GGA-PBEsol gives Na3Cu3P2 in R-3m a net spin moment of 0.00 μ_B/atom.